First-principles data

Within GGA-PBE, neutral interstitial hafnium in CuFeHf2O6 in R3, rhombohedral (calculated in a cell of 40 atoms) is found to have a maximum host-atom displacement Δr_max of 3.200 Å.
An ultrathin sheet of I-Cu2WS4 (N = 2 layers) was studied in SCAN, where its conduction band minimum below the vacuum level equals 4.24 eV.
Within GGA-PBEsol, the (010) surface of In2AlAsSb2 in Imm2 (13.2 Å film) (remark: doubtful: it includes the strain energy of another functional's geometry) is found to have a specific surface energy of 0.43 J/m^2.
Within GGA-PBE, a substitutional sulfur impurity at the nitrogen site in Fe3N in P6_322, hexagonal (1 in every 6 substituted) is found to have a lattice parameter a of 4.724 Å, a length of lattice vector c of 4.373 Å, an average distance from the dopant site to its 6 nearest neighbors of 2.145 Å and a relative change in volume per atom of 4.402 %.
The (11-20) surface of MnCo in P-6m2, hexagonal (6.1-Å-thick slab) was studied in GGA-PBEsol (remark: doubtful), where its specific surface energy equals 3.83 J/m^2.
Within GGA-PBEsol, Li2TaNbO6 in R-3 is found to have an average high-frequency dielectric constant of 5.906, a long-wavelength refractive index n_∞ averaged over polarisation directions of 2.430 and a signed birefringence (n_ε − n_ω) of 0.110.
Within GGA-PBE, the (110) surface of 3C-SiC in F-43m (20.1 Å film, hydrogen-capped) is found to have a film thickness t between the outermost non-hydrogen atom centers of 18.59 Å and a minimum interatomic distance excluding H atoms of 1.879 Å.
InAlSb2 in P3m1, trigonal was studied in rSCAN, where its calculated minimum direct energy gap equals 0.798 eV.
A neutral Al vacancy (site 2 of 4) in TiTaAl4 in Amm2 (36-atom cell) was studied in GGA-PBE, where its electronic DOS in a window of about ±0.4 eV centered on the Fermi energy equals 0.436 states/eV per atom.
The (11-20) surface of CaCdAsBr in P-6m2, hexagonal (7.2-Å-thick slab) was studied in PBE+D3(BJ), where its calculated minimum direct energy gap equals 1.745 eV.
A substitutional yttrium impurity at the strontium site in SrPd2As2 in I4/mmm, tetragonal (1 in every 5 substituted) was studied in r²SCAN, where its electronic DOS in a window of about ±0.4 eV centered on the Fermi energy equals 0.382 states/eV per atom.
The (100) surface of YRu2P2 in I4/mmm, tetragonal (6.0-Å-thick slab) was studied in AM05 (remark: doubtful: it includes the strain energy of another functional's geometry), where its specific surface energy equals 2.25 J/m^2.